First-principles data

LAK on r2SCAN geometries run on underdense amorphous InGaZnO4 of density 5.53 g/cm³, In atom (with a share of the trapped electrons; neighbours O at 2.14, 2.18, 2.18 and 2.59 Å; nearest metal Zn at 2.64 Å; 2.88 Å from the defect) at an O vacancy holding one H (charge -1; as H on metal; the missing O was bonded to 1 Ga and 2 Zn; nearest metals Ga at 1.8 Å, Zn at 2.1 Å, Zn at 2.6 Å, In at 2.9 Å and Ga at 3.1 Å) (remark: such values missed their lab check, which had only other elements; a learned potential made the glass; the structure isn't a minimum in HSE06; it may ionize in a larger cell; metals trap two of the electrons, and in HSE06 such forms are almost never as stable as charge +1; includes a lasting rearrangement of the glass) finished: ¹¹⁵In quadrupolar coupling constant C_Q = -345 MHz, electric field gradient asymmetry parameter = 0.52
r2SCAN with semicore states run on amorphous In-Ga-Zn oxide (In:Ga:Zn = 3:2:1), In atom (bonded to 5 O at 2.00 to 2.51 Å), defect-free, quenched sample 1 (remark: such values missed their lab check, which had only other elements; a learned potential made the glass) finished: ¹¹⁵In quadrupolar coupling constant C_Q = -362 MHz
r²SCAN run on amorphous In-Ga-Zn oxide (In:Ga:Zn = 2:1:1), In atom (bonded to 6 O; 3.45 Å from the defect) at an O vacancy holding one H (charge -1; as H on metal; the missing O was bonded to 1 In, 1 Ga and 2 Zn; nearest metals In at 1.8 Å, Zn at 2.0 Å, Zn at 2.3 Å, Ga at 2.7 Å and Ga at 3.5 Å) (remark: such values missed their lab check, which had only other elements; a learned potential made the glass; it may ionize in a larger cell; metals trap two of the electrons, and in HSE06 such forms are almost never as stable as charge +1) finished: ¹¹⁵In quadrupolar coupling constant C_Q = -137 MHz, electric field gradient asymmetry parameter = 0.74
r2SCAN with semicore states run on a-In–Ga–Zn–O with cation ratio In:Ga:Zn = 4:2:3, In atom (bonded to 5 O at 2.08 to 2.22 Å), pristine structure from quench run 1 (remark: such values missed their lab check, which had only other elements; a learned potential made the glass; the sign means little, as η is near 1) finished: ¹¹⁵In quadrupolar coupling constant C_Q = -171 MHz
LAK on r2SCAN geometries run on a-In–Ga–Zn–O with cation ratio In:Ga:Zn = 1:2:1, In atom (bonded to 6 O at 2.10 to 2.21 Å), pristine structure from quench run 2 (remark: such values missed their lab check, which had only other elements; a learned potential made the glass; the sign means little, as η is near 1) finished: ¹¹⁵In quadrupolar coupling constant C_Q = -81 MHz
r²SCAN run on a-In–Ga–Zn–O with cation ratio In:Ga:Zn = 2:2:1, In atom (bonded to 5 O; 3.08 Å from the defect) at interstitial H (charge -1; as a hydroxyl; nearest metals Ga at 2.7 Å, Zn at 2.7 Å, In at 2.9 Å, In at 2.9 Å and In at 3.1 Å) (remark: such values missed their lab check, which had only other elements; a learned potential made the glass; metals trap two of the electrons, and in HSE06 such forms are almost never as stable as charge +1) finished: ¹¹⁵In quadrupolar coupling constant C_Q = 147 MHz, electric field gradient asymmetry parameter = 0.54
HSE06 on r2SCAN geometries run on a-In–Ga–Zn–O with cation ratio In:Ga:Zn = 3:1:2, In atom (bonded to 4 O; 3.35 Å from the defect) at interstitial H (charge -1; as H on metal; nearest metals In at 1.7 Å, Ga at 2.9 Å, In at 3.0 Å, In at 3.4 Å and In at 3.4 Å) (remark: such values missed their lab check, which had only other elements; a learned potential made the glass; usually not the lowest form at this charge; the sign means little, as η is near 1) finished: ¹¹⁵In quadrupolar coupling constant C_Q = -293 MHz
LAK on r2SCAN geometries run on a-In–Ga–Zn–O with cation ratio In:Ga:Zn = 10:1:1, In atom (bonded to 5 O; to 6 O without the defect; 3.89 Å from the defect) at an O vacancy (charge +2; the missing O was bonded to 2 In and 1 Zn; nearest metals In at 2.1 Å, Zn at 2.2 Å, In at 2.6 Å, In at 3.3 Å and In at 3.4 Å) (remark: such values missed their lab check, which had only other elements; a learned potential made the glass) finished: ¹¹⁵In quadrupolar coupling constant C_Q = 156 MHz